DFT results

compound  symmetry  system  functional  result
orthorhombic AlSiCN  Pca2_1  -  AFQMC on cohesion (against r2SCAN)  auxiliary-field quantum Monte Carlo correction to the cohesive energy 0.04 eV per atom
hexagonal W2Mn3Si  P6_3/mmc  -  r2SCAN  net magnetization 0.0 μ_B/atom
langasite-type La3Ga5ZrO14  -  -  r2SCAN  ρ_calc 5.82 g/cm^3; energy relative to the most stable decomposition products 4 meV atom⁻¹; atomisation energy per atom 5.98 eV per atom
orthorhombic CsCu2I3  Cmcm  -  r2SCAN+rVV10  formation energy -0.7 eV per atom
orthorhombic Y3MnO7  Amm2  -  r2SCAN  formation energy -3.2 eV per atom
tetragonal ErCoB  P4/nmm  (001) slab, spin polarization neglected  r2SCAN  surface energy per unit area 0.9 J m⁻²
hexagonal Y3FeAl3Si2  P-62m  -  PBEsol  formation energy -0.7 eV per atom
hexagonal V3GaC2  P6_3/mmc  -  PBEsol  shear modulus μ 155 GPa; elastic modulus 376 GPa